At the DFT-r2SCAN level, LaYAu (P4/nmm) shows an unscreened Drude plasma frequency ħω_p of 3.60 eV, a minimum Drude plasma frequency over polarization directions of 3.24 eV, a first (lowest) plasmon energy of 11.43 eV, a localized surface plasmon resonance quality factor −ε1/ε2 at 633 nm of 0.18, a fraction of incident sunlight absorbed by an opaque specimen of 45 % and a VLT (10 nm film) of 27 %.